Computed values

Task: estimate the DFT (r2SCAN) result for B migration by the interstitial mechanism in WSe2 (space group P63/mmc) (bulk 2H, charge -1).
Answer: migration energy for two-dimensional diffusion in the (0 0 1) plane 1.49 eV and upper limit of the migration energy for three-dimensional diffusion 2.82 eV

Task: estimate the DFT (r2SCAN) result for O-vacancy-assisted migration of O-site Cl in bixbyite In2O3 (q = +3).
Answer: 3D migration barrier 2.07 eV

Q: What does DFT (r2SCAN) give for H migration by the interstitial mechanism in MgO (space group Fm-3m) (rock-salt, charge -1)?
A: The 3D migration barrier is 0.92 eV.

Task: estimate the RPA+ on HSE06's orbitals result for O-vacancy-assisted migration of O-site C in θ-Al2O3 (q = 0) (remark: r2SCAN's barrier changed by +0.39 eV from the smaller supercell to the larger, so it may not be converged in the cell's size; r2SCAN's value in the smaller cell, where this and the later corrections are taken, differs from the larger cell's by 0.39 eV; this method missed its lab check).
Answer: migration energy E_m parallel to [0 1 0] 3.52 eV

Q: What does RPA+ on r2SCAN's orbitals give for interstitial Ca (Ca_i) diffusion in wurtzite GaN (q = +2) (remark: this method missed its lab check)?
A: The barrier height for (0 0 1) in-plane migration is 1.42 eV.

Task: estimate the RPA+ on HSE06's orbitals result for interstitial Mo (Mo_i) diffusion in 3C-SiC (q = +1, unpaired electrons: 1) (remark: this method missed its lab check).
Answer: 3D migration barrier 2.04 eV

Q: What does hybrid DFT (HSE06) give for interstitial Zn (Zn_i) diffusion in zinc-blende GaP (q = 0)?
A: The 3D migration barrier is 1.18 eV.

Task: estimate the hybrid DFT (HSE06) result for interstitial Sn (Sn_i) diffusion in fluorite-type CaF2 (q = +2) (remark: r2SCAN's barrier changed by -0.37 eV from the smaller supercell to the larger, so it may not be converged in the cell's size).
Answer: 3D migration barrier 2.68 eV